DFT results

When I on Si's site in diamond cubic Si (space group Fd-3m) (charge +2, 1 unpaired electron, no free-carrier scattering, 1e20 defects/cm³) is calculated with PBEsol (partly with r2SCAN force constants) + T-matrix and Boltzmann transport (remark: the same calculation in r2SCAN missed its lab check on dopants that give free carriers; leaves out scattering by the defect's spin or reorientation; from a small supercell, whose images affect the defect strongly), the mean inverse phonon lifetime at 1 THz from defect-induced force-constant changes alone is 0.54 ns⁻¹, the mean inverse phonon lifetime at 1.5 THz from defect-induced force-constant changes alone is 3.3 ns⁻¹, the mean inverse phonon lifetime at 2 THz from defect-induced force-constant changes alone is 16 ns⁻¹, the mean inverse phonon lifetime at 3 THz from defect-induced force-constant changes alone is 210 ns⁻¹, the mean inverse phonon lifetime at 4 THz from defect-induced force-constant changes alone is 130 ns⁻¹ and the mean inverse phonon lifetime at 6 THz from defect-induced force-constant changes alone is 140 ns⁻¹.

When a Pt_Al center in wurtzite AlN (space group P63mc) (defect charge +1, spin moment 2 μB, concentration 1·10²⁰ cm⁻³, neglecting scattering by free electrons and holes) is calculated with r2SCAN + T-matrix and Boltzmann transport (remark: this method missed its lab check on dopants that give free carriers; the defect's scattering is probably a little low; leaves out scattering by the defect's spin or reorientation), the mean inverse phonon lifetime at 2 THz from defect-induced force-constant changes alone is 1.1 ns⁻¹, the mean inverse phonon lifetime at 3 THz from defect-induced force-constant changes alone is 8.3 ns⁻¹, the mean inverse phonon lifetime at 4 THz from defect-induced force-constant changes alone is 56 ns⁻¹, the mean inverse phonon lifetime at 6 THz from defect-induced force-constant changes alone is 190 ns⁻¹, the mean inverse phonon lifetime at 8 THz from defect-induced force-constant changes alone is 110 ns⁻¹ and the mean inverse phonon lifetime at 12 THz from defect-induced force-constant changes alone is 92 ns⁻¹.